Simulation summary

We ran r2SCAN on Ag3Ga2AlSe6 [I-4] and found that its enthalpy of formation is -0.61 eV atom⁻¹.